Calculated properties

O interstitial defect in the vicinity of the orthorhombic HfO₂(100)/a-SiO₂ interface, site in a-SiO₂ at 1.2 Å from interface no. 1, bound to 2 O in the +2 state and to 1 Hf plus 1 Si in the -2 state
functional: TASK
remark: one site in one model; includes a wider rearrangement of the stack; the defect moves or rebonds away from this site; its depth differs with its charge; the same calculation in HSE06 missed its lab check
transition level above valence band of orthorhombic HfO2 (+1/0): 1.58 eV